Computed values

Formula	Symmetry	Case	Method	Remark	Result	experiment
Au2AgSn	Amm2	+3% uniaxial strain along [001]	GGA-PBEsol	doubtful	strain energy Es 1.017 meV atom⁻¹	-
SrCaSn2O6	No. 225	at 5 GPa	rigid-ion Morse (force field)	-	volume per atom 12.8 Å³ per atom	-
AlBiO4	No. 154	-	PBE+D3(BJ)	-	calculated lowest direct bandgap 1.349 eV	-
W2MoO9	No. 123	at 7.5 GPa	GGA-PBE	-	cell parameter a 3.790 Å; c 11.37 Å; density 6.178 g/cm^3; mean nearest-neighbour (NN) spacing 1.894 Å; smallest first-neighbour distance of oxygen 1.888 Å; largest O–ligand distance in the first coordination shell 1.900 Å	-
YAlN2	No. 8	on the lattice of InAlN2	HSEsol	-	calculated lowest direct bandgap 3.375 eV	-
In8P3As5	No. 6	Pm order with 46% unlike pairs	HSE	-	calculated band gap 0.72 eV	-
W2MoSi6	No. 12	-	MACE-MPA-0 (machine-learned potential)	-	formation energy -0.41 eV/atom	-
Fe3Sn	No. 194	spins ferromagnetic	r²SCAN	doubtful: it includes the strain energy of another functional's geometry	formation energy 0.08 eV/atom	-
2H-CuGaO2	No. 194	+1% biaxial strain in the (0001) plane	HSEsol	-	calculated band gap 2.33 eV	unstrained CuGaO2 (phase not stated): optical gap 3.6 eV (direct absorption edge, at F and L points)
CdMg6Se3Te4	R3m	-	PET-OMat-S (machine-learned potential)	-	Hill shear modulus 13.21 GPa; E_Hill 35.47 GPa; C11 58.15 GPa; C12 28.36 GPa; C13 25.18 GPa; C33 64.45 GPa	-
LaYAl2O6	No. 164	-	HSE06@PBE	-	calculated band gap 5.02 eV	-
HfZrO4	No. 115	+2.4% biaxial strain in the (100) plane, other dimensions held	AM05	-	calculated band gap 4.08 eV	-